Crystal & Case & Functional & Remark & Result \\
\hline
net ALD reaction W(C₆H₆)₂(g) + 2/3 Si₃H₈(g) → WSi₂(s) + 8/3 H₂(g) + 2 C₆H₆(g) & - & ωB97M-V with measured sublimation enthalpies and rev-vdW-DF2's formation energy of the solid & this method missed its lab check & reaction enthalpy at 298 K -4.35 eV \\
underdense amorphous InGaZnO₄ of density 5.24 g/cm³ & In atom (bonded to 4 O; 3.94 Å from the defect) at an O vacancy (charge 0; the missing O was bonded to 1 In, 1 Ga and 1 Zn; nearest metals Zn at 1.7 Å, In at 1.7 Å, Ga at 2.8 Å, In at 3.1 Å and Ga at 3.3 Å) & r²SCAN & such values missed their lab check, which had only other elements; a learned potential made the glass; the sign means little, as η is near 1 & ¹¹⁵In quadrupolar coupling constant C_Q 285 MHz; EFG tensor asymmetry 0.90 \\
one aluminum atom on free-standing monolayer 1H-MoSe₂ with a vacancy of one molybdenum and three of its selenium neighbours (cut from the upper face) & - & HSE06+rVV10 on r2SCAN+rVV10 geometries & not checked against measurements; leaving the opening costs more & penetration barrier from above, relative to the landing site 0.35 eV; through-sheet diffusion barrier from below, starting at the landing site 0.01 eV \\
amorphous Al₂O₃ with 7.2 OH/nm² & reaction [C6H6N]* + Mo(cht)(CO)3 → [C6H6N]Mo(cht)(CO)2* + CO (Mo(cht)(CO)3 = tricarbonyl(cycloheptatriene)molybdenum) at a full inhibitor layer of aniline (bound by aniline + OH* → C6H6N* + H2O; 4.5 per nm²), 1.11 nm² cell & optB88-vdW//r2SCAN+rVV10 & not checked against measurements; from a constrained structure, not a true saddle; one patch of a glass that a learned potential made; the slab has a lower form & ΔE_TS (vs. separated reactants) 5.09 eV; activation barrier from the adsorbed state 5.83 eV \\
Hf(NH₂)Cl₃ adsorbed on the Hf/N-terminated HfN(100) surface & - & optB88-vdW//rev-vdW-DF2 & the same calculation in rev-vdW-DF2 missed its lab check; the program warned about an electronic state & formation energy taking Hf(s), HCl(g), NH₃(g) and H₂(g) as the reference states -9.60 eV \\
Ru(C₅H₅)(CO)₂Cl (solid) & molecular crystal, space group P21/c, 4 formula units per primitive cell & rev-vdW-DF2 & - & average length of the Ru–Cl bonds 2.422 Å; average length of the Ru–C bonds 2.144 Å; closest intermolecular Cl···H contact 2.59 Å; closest intermolecular O···H contact 2.40 Å; closest intermolecular O···C contact 3.12 Å; closest intermolecular Ru···C contact 4.38 Å \\
α-quartz silicon dioxide & oxygen self-interstitial (Oᵢ), net spin 1 μB at charge -1 and 0 μB at charge -2, in a metastable form at charge -2 & DD-r2SCAN & such values missed their lab check & structural relaxation energy of the q = -1 state from the atomic positions of the q = -2 state 2.16 eV; structural relaxation energy of the q = -2 state from the atomic positions of the q = -1 state 2.51 eV \\
a shorted capacitor of wurtzite AlN (0001) between O-ended RuO2(100) electrodes & 8 cation planes thick, rutile RuO2 strained to fit the film, single domain & RPBE on r2SCAN+rVV10 geometries & not checked against measurements; an electrode reconstructed; an interface reacted & out-of-plane electric field E_film (negative if opposed to the polarization P) -7.9 MV/cm \\